First-principles data

formula & symmetry & functional & remark & result \\
\hline
Cs$_2$PdPt$_3$O$_6$ & R-3m & r2SCAN shifted to the HSE06 gap & - & index of refraction at 589 nm for light polarized perpendicular to the c-axis 1.71; real part of the refractive index for E ∥ c at 589 nm 2.05 \\
Ni4Pt3 & I4/mmm & r²SCAN & - & volume magnetization μ$_{0M}$ 0.51 T; Fermi-level spin polarization -56 % \\
Sr$_2$AtO$_6$H & P1 & r²SCAN & - & electron occupation of the 6p subshell per astatine atom 1.6; normalized first moment of the occupied At 6p projected density of states about the VBM -4.82 eV; electron occupation of the 2p subshell per oxygen atom 5.0; normalized first moment of the occupied O 2p projected density of states about the VBM -1.62 eV; electron occupation of the 1s subshell per hydrogen atom 0.3; normalized first moment of the occupied H 1s projected density of states about the VBM -5.80 eV \\
Zr4InSbN2 & P-6m2 & r²SCAN & - & electron occupation of the 4d subshell per zirconium atom 2.8; normalized first moment of the occupied Zr 4d projected density of states about E$_F$ -2.97 eV; electron occupation of the 5s subshell per indium atom 1.2; normalized first moment of the occupied In 5s projected density of states about E$_F$ -5.66 eV; electron occupation of the 5p subshell per indium atom 2.2; normalized first moment of the occupied In 5p projected density of states about E$_F$ -2.60 eV \\
Li2HgNiF6 & P21/c & r2SCAN+U shifted to the HSE06 gap & - & direct optical absorption onset E$_{onset}$ at 1 μm⁻¹ 4.68 eV; theoretical absorption onset relative to the band gap 0.92 eV; direct optical absorption onset E$_{onset}$ at 10 μm⁻¹ 5.40 eV; absorption coefficient at 589 nm from direct transitions 0.00 per μm; ideal solar cell efficiency for a 0.5 μm thick absorber with direct absorption only 0.0 % \\
Ba$_3$Pt$_2$Sn$_4$ & C2/m & r²SCAN & - & formation enthalpy -0.83 eV per atom \\
LaSbO$_3$ & P2$_1$/m & HSE06 & - & theoretical band gap 2.31 eV \\
K2Sm2IrO7 & R-3c & r²SCAN & - & Ir-site m$_{spin}$ magnitude (incl. SOC, excl. 4f moments) 1.11 Bohr magnetons \\
Eu$_5$In$_2$Sb$_6$ & Pbam & r2SCAN+rVV10 & - & interband contribution to ε$_2$ at 3 eV 17; interband contribution to ε$_2$ at 5 eV 8.0 \\
Ac$_2$NiMnO$_6$ & C2/m & r2SCAN+U & - & electric field gradient (EFG) V$_{zz}$ at nickel nuclei -0.128 ×10²¹ V/m²; electric field gradient asymmetry η at the nickel nucleus 0.26; unsigned quadrupole coupling constant (QCC) of Ni 0.502 MHz; highest nuclear quadrupole resonance frequency of nickel 0.254 MHz; electric field gradient (EFG) V$_{zz}$ at manganese nuclei 0.084 ×10²¹ V/m²; electric field gradient asymmetry η at the manganese nucleus 0.52 \\
C$_{12}$H$_{16}$N$_2$O$_{12}$ & P-1 & r2SCAN+rVV10 & - & average net Bader charge per C atom 0.93 e; average net Bader charge per H atom 0.38 e; average net Bader charge per O atom -1.23 e; average net Bader charge per N atom -1.31 e \\
SrThF$_6$ & Fm-3m & r²SCAN & - & V/N 25.2 A^3/atom \\
La$_2$Ir$_2$CuSi$_3$ & Amm2 & r²SCAN & - & CIELAB lightness 74; CIE a* -1; CIELAB b* 6; CIE 1976 a,b chroma 6 \\
Nb$_3$InBi$_5$ & P6/mmm & r2SCAN+rVV10 & - & unsigned quadrupole coupling constant (QCC) of In 26.0 MHz; highest nuclear quadrupole resonance frequency of indium 4.33 MHz \\
Sr$_2$YMg$_9$ & R-3m & r²SCAN & - & plasma frequency ω$_p$ 4.14 eV; square root of the mean-square Fermi velocity 5.52 ×10⁵ m/s; interconnect figure of merit ρλ 16.8 ×10⁻¹⁶ Ω m²; minimum plasma energy ħω_p 4.02 eV; maximum plasma energy ħω_p 4.37 eV; ρλ product along the best axis 14.7 ×10⁻¹⁶ Ω m² \\
Rh$_2$VGe & I4/mmm & r²SCAN & metallic, and in good metals electrons carry most of the heat & electronic thermal conductivity at 300 K from the Wiedemann–Franz law (PBEsol) 16 W/m·K; Pugh ratio (K/G) 2.51; longitudinal sound velocity v$_L$ 5.88 km s⁻¹; shear sound velocity 3.00 km s⁻¹; mean sound velocity v$_m$ 3.36 km s⁻¹; Debye temperature θ$_D$ 418 K; glass limit of κ$_{lat}$ 1.2 W/m·K \\